Calculated properties

A Zn atom (bonded to 4 O; 3.04 Å from the defect) at an O vacancy holding two H (charge 0; as two H on metals; the missing O was bonded to 1 In and 3 Zn; nearest metals Zn at 1.8 Å, In at 1.8 Å, Zn at 2.2 Å, Zn at 2.7 Å and In at 3.2 Å) in amorphous In-Zn-O with In:Zn = 1:2 was studied in HSE06 on r²SCAN geometries (remark: such values missed their lab check; a learned potential made the glass), where its ⁶⁷Zn quadrupole coupling constant (C_Q) equals 23.6 MHz. Within LAK on r²SCAN geometries, a Zn atom (bonded to 4 O; 1.91 Å from the defect) at an O vacancy with one H 3.6 Å away (charge -1; as H on metal; the missing O was bonded to 4 Zn; the metals nearest to the vacant site are Zn at 1.6 Å, In at 1.6 Å, Zn at 1.9 Å, Zn at 3.3 Å and Zn at 3.5 Å) in a-In–Ga–Zn–O with cation ratio In:Ga:Zn = 1:3:6 (remark: such values missed their lab check; a learned potential made the glass; metals trap two of the electrons, and in HSE06 such forms are almost never as stable as charge +1; the sign means little, as η is near 1) is found to have a ⁶⁷Zn quadrupole coupling constant (C_Q) of -20.6 MHz. Within LAK on r²SCAN geometries, a Zn atom (bonded to 4 O; 3.72 Å from the defect) at an O vacancy holding one H (charge +1; as H on metal; the missing O was bonded to 2 Ga and 1 Zn; nearest metals Ga at 1.7 Å, Zn at 2.0 Å, Ga at 2.9 Å, Zn at 3.1 Å and Ga at 3.4 Å) in amorphous Ga-Zn oxide (Ga:Zn = 1:5) (remark: such values missed their lab check; a learned potential made the glass) is found to have a ⁶⁷Zn quadrupole coupling constant (C_Q) of 28.1 MHz. Within HSE06 on r²SCAN geometries, a Zn atom (bonded to 4 O; 3.12 Å from the defect) at an O vacancy (charge +2; the missing O was bonded to 1 In and 2 Zn; nearest metals In at 2.1 Å, Zn at 2.3 Å, Zn at 2.4 Å, Zn at 3.1 Å and Zn at 3.1 Å) in amorphous In-Zn-O with In:Zn = 1:5 (remark: such values missed their lab check; a learned potential made the glass) is found to have a ⁶⁷Zn quadrupole coupling constant (C_Q) of -10.4 MHz. A Zn atom (bonded to 4 O at 1.93 to 1.99 Å) in amorphous In-Ga-Zn oxide (In:Ga:Zn = 2:1:3) (defect-free, quenched sample 3) was studied in r2SCAN (remark: such values missed their lab check; a learned potential made the glass), where its ⁶⁷Zn quadrupole coupling constant (C_Q) equals 25.2 MHz and its η (EFG) equals 0.25. A Zn atom (bonded to 4 O at 1.89 to 2.05 Å) (the higher in coupling of 2 such) in amorphous Ga-Zn oxide (Ga:Zn = 1:1) (defect-free, quenched sample 3) was studied in r2SCAN (remark: such values missed their lab check; a learned potential made the glass; the sign means little, as η is near 1), where its ⁶⁷Zn quadrupole coupling constant (C_Q) equals -21.0 MHz and its η (EFG) equals 0.90. A Zn atom (with a share of the trapped electrons; neighbours O at 1.93, 2.02 and 2.17 Å; nearest metal Zn at 2.43 Å; 1.61 Å from the defect) at an O vacancy with one H 2.6 Å away (charge -1; as H on metal; the missing O was bonded to 4 Zn; the metals nearest to the vacant site are Zn at 1.5 Å, Zn at 1.6 Å, Zn at 1.8 Å, Zn at 2.1 Å and Zn at 3.5 Å) in amorphous Ga-Zn-O with Ga:Zn = 1:2 was studied in LAK on r²SCAN geometries (remark: such values missed their lab check; a learned potential made the glass; metals trap two of the electrons, and in HSE06 such forms are almost never as stable as charge +1), where its ⁶⁷Zn quadrupole coupling constant (C_Q) equals 28.7 MHz and its η (EFG) equals 0.54. A Zn atom (bonded to 4 O at 1.89 to 2.01 Å) in amorphous In-Zn-O with In:Zn = 2:1 (defect-free, melt-quenched sample 5) was studied in r2SCAN (remark: such values missed their lab check; a learned potential made the glass), where its ⁶⁷Zn quadrupole coupling constant (C_Q) equals 21.4 MHz and its η (EFG) equals 0.18. A Zn atom (bonded to 4 O at 1.90 to 1.99 Å) in a-In–Ga–Zn–O with cation ratio In:Ga:Zn = 1:1:4 (defect-free, melt-quenched sample 6) was studied in r2SCAN (remark: such values missed their lab check; a learned potential made the glass; the sign means little, as η is near 1), where its ⁶⁷Zn quadrupole coupling constant (C_Q) equals -13.7 MHz and its η (EFG) equals 0.99. Within LAK on r²SCAN geometries, a Zn atom (bonded to 5 O; 3.58 Å from the defect) at an O vacancy holding one H (charge -1; as H on metal; the missing O was bonded to 1 In and 3 Zn; nearest metals In at 1.5 Å, Zn at 1.8 Å, Zn at 1.9 Å, Zn at 2.2 Å and In at 3.3 Å) in amorphous In-Zn-O with In:Zn = 1:3 (remark: such values missed their lab check; a learned potential made the glass; it may ionize in a larger cell; metals trap two of the electrons, and in HSE06 such forms are almost never as stable as charge +1) is found to have a ⁶⁷Zn quadrupole coupling constant (C_Q) of -12.4 MHz. A Zn atom (bonded to 4 O; 2.53 Å from the defect) at interstitial H (charge -1; as H on metal; nearest metals Zn at 1.7 Å, Zn at 1.9 Å, In at 2.3 Å, Zn at 2.5 Å and Zn at 3.1 Å) in a-In–Ga–Zn–O with cation ratio In:Ga:Zn = 5:1:6 was studied in r2SCAN (remark: such values missed their lab check; a learned potential made the glass; usually not the lowest form at this charge; includes a lasting rearrangement of the glass), where its ⁶⁷Zn quadrupole coupling constant (C_Q) equals -16.5 MHz and its η (EFG) equals 0.42.